When ordered LaP₀.₅As₀.₅ (P4/mmm) is calculated with r²SCAN, the shear modulus (Hill average) is 45.84 GPa, the Young's modulus (Hill average) is 113.7 GPa, the elastic constant C11 is 130.5 GPa, the elastic constant C12 is 60.25 GPa, the elastic constant C13 is 27.73 GPa and the elastic constant C33 is 163.7 GPa. We ran PET-OMat-S (machine-learned potential) on Co₃PdNi₂ (Amm2) and found that its shear modulus (Hill average) is 78.89 GPa, its Young's modulus (Hill average) is 205.1 GPa, its Poisson's ratio (Hill average) is 0.300, its longitudinal speed of sound in a polycrystal is 5.390 km/s, its transverse speed of sound in a polycrystal is 2.881 km/s and its elastic Debye temperature is 422.4 K. When Au₄Ni (I4/mmm) is calculated with EAM (force field), the shear modulus (Hill average) is 32.28 GPa, the Young's modulus (Hill average) is 90.70 GPa, the elastic constant C11 is 213.2 GPa, the elastic constant C12 is 122.9 GPa, the elastic constant C13 is 148.6 GPa and the elastic constant C33 is 169.4 GPa. We ran rigid-ion Morse (force field) on BaSrSnO₄ (Cmcm) and found that its shear modulus (Hill average) is 52.14 GPa, its Young's modulus (Hill average) is 134.1 GPa, its Poisson's ratio (Hill average) is 0.286, its longitudinal speed of sound in a polycrystal is 5.317 km/s, its transverse speed of sound in a polycrystal is 2.911 km/s and its elastic Debye temperature is 385.8 K.